Simulation summary

When a Ga atom (neighbours O at 1.79, 1.80 and 1.90 Å; H at 1.62 Å; nearest metal Zn at 3.00 Å; 1.62 Å from the defect) at an O vacancy holding two H (charge 0; as two H on metals; the missing O was bonded to 2 Ga and 1 Zn; nearest metals Ga at 1.7 Å, Ga at 1.9 Å, Zn at 2.0 Å, Zn at 3.8 Å and In at 3.9 Å) in non-crystalline InGaZnO4 is calculated with LAK on r²SCAN geometries (remark: such values missed their lab check; a learned potential made the glass; the sign means little, as η is near 1), the C_Q (e²qQ/h) of ⁷¹Ga is 17.0 MHz and the EFG tensor asymmetry is 0.98.